the mean of r²SCAN and BEEF-vdW gives O₂ on 3/4 ML O/Ru(0001) a O2 dissociation barrier of 0.34 eV, a O2 dissociative adsorption energy of -2.93 eV and a work function before O2 arrives of 6.53 eV.
kinetic Monte Carlo on r²SCAN (VASP) gives oxygen adsorbed on a single atomic layer of rhodium on ruthenium (0001) after a dose of 30 langmuir of O₂ at 200 kelvin an oxygen coverage of 0.35 ML.
HSE06 predicts that the Si¹⁺–O–Si⁴⁺ hop of germanium in model A of the interface between (110) silicon and SiO₂ (crossing path 28, Si–O–Si bond angle of 150°) has an energy change in the hop of 1.09 eV.
PET-MAD (a learned potential, repeats: 2x2x1) predicts that the Si jump along O-Si⁴⁺-O around site 19 (Si-O-Si bond angles of 144° and 155°) in Si(001)/SiO₂ interface model A strained by +0.7% has an energy change in the hop of 0.970 eV.